Computed values

Crystal, Symmetry, System, Functional, Result
PtS (platinum(II) sulfide), "P42/mmc, #131", at 9 GPa, DFT-r2SCAN, change in volume -5.712 %
ZnMgSSe, "R3m, #160", +3% equibiaxial strain in (10-10), CHGNet 0.3.0 (machine-learned potential), volume 23.9 Å³/atom